First-principles data

Calculations on a W interstitial defect (W_{i}) in gallium monophosphide (GaP) with r2SCAN yield a d_NN(W–Ga) at q = +2 of 2.52 Å, a d_NN(W–Ga) at q = +1 of 2.49 Å and a d_NN(W–Ga) at q = 0 of 2.48 Å.